Crystal; Case; Method; Remark; Result
Si(OEt)4 adsorbed on bare Ta(110); molecularly adsorbed at 0.81 per nm²; r2SCAN+rVV10; "this method missed its lab check; at best metastable, as a reacted form is lower in r2SCAN+rVV10"; E_ad (negative values indicate attraction to the surface) -2.62 eV
CH3CH2I adsorbed on Mo(110) precovered with 10.7 F per nm²; 1.12 nm² cell; optB88-vdW//rev-vdW-DF2; "the same calculation in rev-vdW-DF2 missed its lab check on clean surfaces; the layer has a lower arrangement that the search missed"; "adsorption energy, with more negative values meaning stronger binding -1.07 eV; change in E_ads with respect to the pristine surface (positive = less strongly bound) 0.34 eV"
Rh(hfac)(CO)2 adsorbed on Rh(111) precovered with 5.7 CO per nm²; 1.57 nm² cell, hfac: hexafluoroacetylacetonate; RPBE//rev-vdW-DF2; the same calculation in rev-vdW-DF2 missed its lab check on clean surfaces; "adsorption energy, with more negative values meaning stronger binding 1.52 eV; change in E_ads with respect to the pristine surface (positive = less strongly bound) 1.93 eV"
trisilylamine (TSA) on the bare In0.5Ga0.5As(110) surface; molecularly adsorbed at 0.69 per nm²; ωB97M-V//r2SCAN+rVV10; "the same calculation in r2SCAN+rVV10 missed its lab check; the alloy is an ordered stand-in"; E_ad (negative values indicate attraction to the surface) -0.85 eV
C2H6 adsorbed on amorphous HfO2 with 6.7 F per nm²; coverage 0.84 per nm², intact; rev-vdW-DF2//r2SCAN+rVV10; "not checked against measurements; one small patch, and a learned potential made the glass; the surface is metastable, as it has a lower form"; E_ad (negative values indicate attraction to the surface) -0.37 eV
trisilylamine adsorbed on bare wurtzite ZnO(10-10); molecularly adsorbed at 0.75 per nm²; RPBE-D3//r2SCAN+rVV10; "not checked against measurements; at best metastable, as a reacted form is lower in r2SCAN+rVV10"; E_ad (negative values indicate attraction to the surface) -1.34 eV
RuCl4 adsorbed on Ru(0001) with an Zn precoverage of 15.7 nm⁻²; surface cell area 1.02 nm²; RPBE//rev-vdW-DF2; the same calculation in rev-vdW-DF2 missed its lab check on clean surfaces; adsorption energy, with more negative values meaning stronger binding -1.88 eV
AlH(CH3)2/acac-covered RuAl(100) (Al-terminated, 2.5 acac/nm²); 1.61 nm² cell, acac: acetylacetonate; r2SCAN+rVV10//rev-vdW-DF2; the same calculation in rev-vdW-DF2 missed its lab check on clean surfaces; adsorption energy, with more negative values meaning stronger binding -1.96 eV
Si(OEt)4 adsorbed on bare β-Si3N4(0001); molecularly adsorbed at 0.67 per nm²; rev-vdW-DF2//r2SCAN+rVV10; "not checked against measurements; partly dissociated, with a bond stretched by over 18%; the surface is metastable, as it has a lower form"; E_ad (negative values indicate attraction to the surface) -4.89 eV
HCOOH adsorbed on hydroxylated rutile SnO2(110), with 4.7 terminal OH and 4.7 bridging OH per nm²; coverage 0.78 per nm², intact; RPBE-D3//r2SCAN+rVV10; "not checked against measurements; depends on the slab's thickness"; E_ad (negative values indicate attraction to the surface) -0.52 eV
H2 on anatase TiO2(101) with a fluorinated surface of 5.2 terminal F and 5.2 bridging F per nm²; molecularly adsorbed at 0.86 per nm²; r2SCAN+rVV10; not checked against measurements; E_ad (negative values indicate attraction to the surface) -0.06 eV
TiBr4 adsorbed on Si(111)-(1×1)-H with monolayer H termination of the top Si atoms; molecularly adsorbed at 0.87 per nm²; ωB97M-V//r2SCAN+rVV10; not checked against measurements; E_ad (negative values indicate attraction to the surface) -0.45 eV
CF2 adsorbed on fluorinated α-Al2O3(1-102), with 8.2 terminal F and 8.2 bridging F per nm²; coverage 0.82 per nm², intact; HSE06-D3//r2SCAN+rVV10; "not checked against measurements; the surface is metastable, as it has a lower form; a bond of the surface opens"; E_ad (negative values indicate attraction to the surface) -1.48 eV
adsorbed Cl on Si-precovered (15.3 nm⁻²) Ni-terminated δ-Ni2Si(100) (cell axes ordered b < a < c); surface cell area 1.05 nm²; r2SCAN+rVV10//rev-vdW-DF2; the same calculation in rev-vdW-DF2 missed its lab check on clean surfaces; "adsorption energy, with more negative values meaning stronger binding -3.55 eV; change in E_ads with respect to the pristine surface (positive = less strongly bound) 0.14 eV"
ClF3 adsorbed on hydroxylated bixbyite In2O3(111) with 3.4 × 10¹⁴ bridging OH per cm²; molecularly adsorbed at 0.56 per nm²; HSE06-D3//r2SCAN+rVV10; "not checked against measurements; partly dissociated, with a bond stretched by over 18%; at best metastable, as a reacted form is lower in r2SCAN+rVV10"; E_ad (negative values indicate attraction to the surface) -1.62 eV
OH on clean 4H-SiC(11-20); molecularly adsorbed at 0.93 per nm²; rev-vdW-DF2//r2SCAN+rVV10; the same calculation in r2SCAN+rVV10 missed its lab check; E_ad (negative values indicate attraction to the surface) -4.35 eV
MoCl5 adsorbed on the Si-terminated Mo3Si(110) surface pre-covered by 14.8 H nm⁻²; surface cell area 1.35 nm²; RPBE//rev-vdW-DF2; "the same calculation in rev-vdW-DF2 missed its lab check on clean surfaces; the layer rearranges into a higher form than its reference, and a lower one may exist"; adsorption energy, with more negative values meaning stronger binding -1.35 eV
ZrCl3 adsorbed on Al-terminated D023-ZrAl3(110); -; r2SCAN+rVV10//rev-vdW-DF2; the same calculation in rev-vdW-DF2 missed its lab check; "adsorption energy, with more negative values meaning stronger binding -2.94 eV; ΔE_f (vs. Zr(s), HCl(g), H2(g)) -5.97 eV"
SiF4* on Si-terminated Mo5Si3(110); -; r2SCAN+rVV10//rev-vdW-DF2; the same calculation in rev-vdW-DF2 missed its lab check; "adsorption energy, with more negative values meaning stronger binding -0.28 eV; formation energy referenced to gas-phase HF, SiH4 and H2 -5.81 eV"
adsorbed Ti(CH3)Cl3 on the silicon-terminated (111) surface of C54-phase TiSi2 already bearing 17.6 titanium adatoms per square nanometer; surface cell area 1.36 nm²; optB88-vdW//rev-vdW-DF2; "the same calculation in rev-vdW-DF2 missed its lab check on clean surfaces; the program warned about an electronic state; it may split as it lands"; adsorption energy, with more negative values meaning stronger binding -5.51 eV
Ir(MeCp)(chd) adsorbed on Ir(100); chd: 1,3-cyclohexadiene; RPBE//rev-vdW-DF2; "the same calculation in rev-vdW-DF2 missed its lab check; an adsorbate's ring lies on the surface, and has nearly left its metal"; "adsorption energy, with more negative values meaning stronger binding -1.92 eV; ΔE_f (vs. Ir(s), CH4(g), H2(g)) 13.10 eV"
WCl5 on clean InP(110); molecularly adsorbed at 0.68 per nm²; r2SCAN+rVV10; this method missed its lab check; E_ad (negative values indicate attraction to the surface) -2.12 eV
Co(tmeda)Cl2 adsorbed on Si-terminated CoSi2(111) precovered with 8.1 Cl per nm²; 1.49 nm² cell, tmeda: tetramethylethylenediamine; RPBE//rev-vdW-DF2; "the same calculation in rev-vdW-DF2 missed its lab check on clean surfaces; the surface itself rearranges"; adsorption energy, with more negative values meaning stronger binding -0.13 eV
SiH4 adsorbed on Co/Si-terminated CoSi(100) precovered with 2.6 acac per nm²; 1.56 nm² cell, acac: acetylacetonate; RPBE//rev-vdW-DF2; the same calculation in rev-vdW-DF2 missed its lab check on clean surfaces; adsorption energy, with more negative values meaning stronger binding -0.27 eV
adsorbed Al(CH3)3 on the aluminum-terminated (110) surface of Al3Ti already bearing 3.6 N(CH3)2 per square nanometer; surface cell area 1.4 nm²; r2SCAN+rVV10//rev-vdW-DF2; "the same calculation in rev-vdW-DF2 missed its lab check on clean surfaces; an adsorbed state may be short-lived; it may split as it lands"; adsorption energy, with more negative values meaning stronger binding -0.55 eV
ZnEt2 adsorbed on bare monoclinic ZrO2(001); molecularly adsorbed at 0.93 per nm²; RPBE-D3//r2SCAN+rVV10; "not checked against measurements; the surface is metastable, as it has a lower form"; E_ad (negative values indicate attraction to the surface) -0.91 eV